Q: What does DFT (r2SCAN) give for wurtzite MgO(10-10) surface (5.7 Å film)?
A: The electron affinity is 2.24 eV.
Experimentally, MgO (Fm-3m) has an electron affinity of 0.85 eV.